ordered Pt2Si0.5Ge0.5 (I4_1/amd) by PBEsol → formation energy -0.57 eV/atom
ordered Ba0.1Sr0.1Ca0.8 (P4/m) by PBEsol → lattice constant a 8.772 Å, lattice constant c 5.621 Å, density 2.094 g/cm³, mean distance to the nearest neighbour 3.861 Å, shortest distance between two atoms 3.838 Å
ordered MoS0.5SeTe0.5 (P2_1/m) by PBE → hole mass (harmonic mean over directions) 1.101 m_e
TaW (Cmmm), (100) surface, 14.4 Å film by PBEsol → density of states within about 0.2 eV of the Fermi level 0.931 states/eV per atom
CaMoS2Cl (I-4m2) by PBE (remark: doubtful: it includes the strain energy of another functional's geometry) → formation energy -1.05 eV/atom
PtS2 (P-3m1), free-standing 2D crystal, N = 4 layers by r2SCAN+rVV10 → ionization potential 5.95 eV
CdSnSi2O6 (C2/c) by LDA (remark: doubtful: it includes the strain energy of another functional's geometry) → formation energy -2.36 eV/atom
oP10-FeB4, Mo at the Fe position, substitution level 1/8 by PBE → lattice constant a 4.613 Å, lattice constant b 5.350 Å, lattice constant c 2.981 Å, mean distance from the doped site to its 12 nearest neighbours 2.226 Å, change in volume per atom 2.508 %
delta-WN (P-6m2) by r2SCAN+SOC → density of states within about 0.4 eV of the Fermi level 0.523 states/eV per atom
Sn3PtS8 (R-3m) by WC (remark: doubtful: it includes the strain energy of another functional's geometry) → formation energy -0.49 eV/atom
TlGaSSe, free-standing 2D crystal by r²SCAN (remark: doubtful) → electron affinity 4.50 eV
In2Ga2P3As (R3m), (11-20) surface, 6.1 Å film by PBE → surface energy 0.57 J/m2